Computed values

Task: estimate the r²SCAN result for In1 O6 Ru1 Sr2 [P2₁/c].
Answer: elastic constant (C44) 76.2 GPa, elastic constant (C55) 71.3 GPa, elastic constant (C66) 73.6 GPa, elastic constant (C15) -3.3 GPa, elastic constant (C25) 1.6 GPa and elastic constant (C35) -0.5 GPa

Task: estimate the r²SCAN result for Er3Pt2Ga9 [Immm].
Answer: elastic constant (C11) 180 GPa, elastic constant (C12) 62.6 GPa, elastic constant (C13) 66.6 GPa, elastic constant (C22) 149 GPa, elastic constant (C23) 64.7 GPa and elastic constant (C33) 209 GPa

Task: estimate the r²SCAN result for Ru1 Si2 Zr2 [C2/m].
Answer: elastic constant (C44) 113 GPa, elastic constant (C55) 101 GPa, elastic constant (C66) 114 GPa, elastic constant (C15) -7.1 GPa, elastic constant (C25) 7.3 GPa and elastic constant (C35) 15.2 GPa

Task: estimate the r2SCAN+U result for bloedite-type Na₂Fe(SO₄)₂·4H₂O.
Answer: elastic constant (C11) 58.5 GPa, elastic constant (C12) 25.9 GPa, elastic constant (C13) 28.3 GPa, elastic constant (C22) 56.8 GPa, elastic constant (C23) 19.5 GPa and elastic constant (C33) 73.6 GPa